When Ni2Pt3Co3 [Fmmm, No. 69] is calculated with HSEsol (remark: doubtful: the cell and its end members may not have kept one structure), the energy of mixing from Co3Ni and Pt3Ni in the Pm-3m structure is -222.6 meV/atom.

When InCu2 [Cmcm, No. 63] is calculated with optB88-vdW, the volume is 15.6 Å³/atom.